Calculated properties

Task: estimate the r2SCAN+rVV10 result for NaHgAlCl4 (sodium mercury aluminum chloride) in P21/m, monoclinic.
Answer: density of states effective mass of holes 7.3 m₀, valence-band effective DOS at room temperature 4.9e+20 cm⁻³ and VB1–VB2 splitting 0.79 eV

Q: What does r2SCAN+rVV10 give for PbN2Cl2 in C2/m?
A: The chlorine 3p occupation number per atom is 5.5 and the occupied Cl 3p band center relative to the valence band maximum is -1.67 eV.

Q: What does r²SCAN give for HfPdGa in P-62m?
A: The hafnium 5d occupation number per atom is 2.9, the band center ε_5d − EF of occupied Hf states is -2.83 eV, the palladium 4d occupation number per atom is 9.1, the band center ε_4d − EF of occupied Pd states is -4.36 eV, the gallium 4s occupation number per atom is 1.1 and the band center ε_4s − EF of occupied Ga states is -7.16 eV.

Q: What does r2SCAN+U give for Ca2NiWO6 (calcium nickel tungsten oxide) in C2/m, monoclinic?
A: The VB1–VB2 splitting in the spin channel of the VBM is 0.00 eV.

Task: estimate the r2SCAN with spin–orbit coupling result for ordered ZnSn0.5Si0.5N2 in I-4, tetragonal.
Answer: spin-splitting energy ΔE (VB) 21 meV and conduction-band spin splitting Δc 0.00 meV

Task: estimate the r²SCAN result for Rh7In3 intermetallic in C2/m, monoclinic.
Answer: calculated band gap 0.00 eV

Task: estimate the r²SCAN result for quartz-type boron arsenate in P3121, trigonal.
Answer: boron 2p occupation number per atom 1.1, occupied B 2p band center relative to the valence band maximum -5.82 eV, arsenic 4s occupation number per atom 0.6, occupied As 4s band center relative to the valence band maximum -9.75 eV, arsenic 4p occupation number per atom 1.2 and occupied As 4p band center relative to the valence band maximum -5.47 eV

Task: estimate the r²SCAN result for Zn2MnSr2As2O2 in I4/mmm, tetragonal.
Answer: nearest-neighbour bond length d(Mn–O) 2.07 Å, nearest-neighbour bond length d(Zn–As) 2.56 Å and nearest-neighbour bond length d(Sr–O) 2.63 Å

Task: estimate the r²SCAN result for Ti2CrGe6 (titanium chromium germanide) in C222, orthorhombic.
Answer: average Ti Bader charge 1.27 e, average Cr Bader charge 0.69 e and average Ge Bader charge -0.54 e

Task: estimate the r²SCAN result for Sr3Ag2Sn4 intermetallic in C2/m, monoclinic.
Answer: average interband contribution to Im(ε) in the 800–2500 nm range 18

Q: What does r2SCAN+rVV10 shifted to the HSE06 gap give for HfCs2SeS2 in Cmcm, orthorhombic?
A: The photon energy at which the direct absorption coefficient reaches 1 μm⁻¹ is 2.84 eV, the calculated E_onset − Eg is 0.05 eV, the photon energy at which the direct absorption coefficient reaches 10 μm⁻¹ is 3.06 eV, the direct optical absorption coefficient α at λ = 589 nm is 0.00 per μm and the ideal solar cell efficiency for a 0.5 μm thick absorber with direct absorption only is 6.5 %.

Task: estimate the HSE result for LiV(PO4)F (lithium vanadium fluorophosphate) in P-1, triclinic.
Answer: max abs(m) in V atomic spheres 1.57 μ_B